Simulation summary

formula, symmetry, system, functional, result
Al4AsSb3, Cmmm, at 2 GPa, DFT-LDA, N(E) within ~0.2 eV of EF 0.437 states/eV per atom
ZnBiF6, R-3, "uniaxial ε_[0001] = +2.4%, ε⊥ = 0", GGA-PBE, "N(E) within ~0.2 eV of EF 0.256 states/eV per atom; energy relative to the unstrained structure 1.279 meV atom⁻¹; σ (uniaxial, tension positive) 1.067 GPa"
HgRuP2, R3m, under 1.5 GPa pressure, r²SCAN, N(E) within ~0.2 eV of EF 0.730 states/eV per atom; mean carrier speed at the Fermi energy 4.044 10⁵ m/s
CuRuRhNiAl4, Pmm2, applied [100]–[010] shear of +2.25%, r²SCAN, N(E) within ~0.2 eV of EF 0.430 states/eV per atom; energy relative to the unstrained structure 2.666 meV atom⁻¹; tangential stress 2.942 GPa
MgHgCu, Imma, -, GGA-PBEsol, N(E) within ~0.2 eV of EF 0.308 states/eV per atom
NbWMo2, Cmm2, -3% [100] uniaxial strain, GGA-PBE, "N(E) within ~0.2 eV of EF 0.483 states/eV per atom; mean carrier speed at the Fermi energy 7.100 10⁵ m/s; energy relative to the unstrained structure 18.44 meV atom⁻¹; σ (uniaxial, tension positive) -11.91 GPa"
NiAgIn, P3m1, +2% uniaxial strain along [1-100], GGA-PBE, N(E) within ~0.2 eV of EF 0.470 states/eV per atom
Ta2WS6, Cm, -2% biaxial strain parallel to (001), PBE+D3(BJ), N(E) within ~0.2 eV of EF 0.542 states/eV per atom; energy relative to the unstrained structure 13.05 meV atom⁻¹; mean in-plane normal stress in the tension-positive convention -5.798 GPa
Ba3Hf3Al2, P-4m2, under 1.5 GPa pressure, SCAN, N(E) within ~0.2 eV of EF 1.120 states/eV per atom
InAlO3, Pm-3m, -, GGA-PBE, N(E) within ~0.2 eV of EF 0.259 states/eV per atom; Voigt–Reuss–Hill shear modulus 83.73 GPa; E_Hill 217.6 GPa; elastic tensor component C11 269.7 GPa; elastic tensor component C12 135.9 GPa; elastic tensor component C44 97.29 GPa
AgLiH2O2, Pm, under 16 GPa pressure, WC, N(E) within ~0.2 eV of EF 0.013 states/eV per atom
SbAl, I4_1/amd, at the lattice parameters of TiAl, GGA-PBE, "N(E) within ~0.2 eV of EF 0.415 states/eV per atom; mean carrier speed at the Fermi energy 12.37 10⁵ m/s; direction-averaged ωp 11.85 eV; in-plane Drude plasma frequency 10.94 eV; Drude plasma energy ħω_p along the c axis 13.49 eV; product of resistivity and electron mean free path, averaged over directions 5.321 10⁻¹⁶ Ω m²"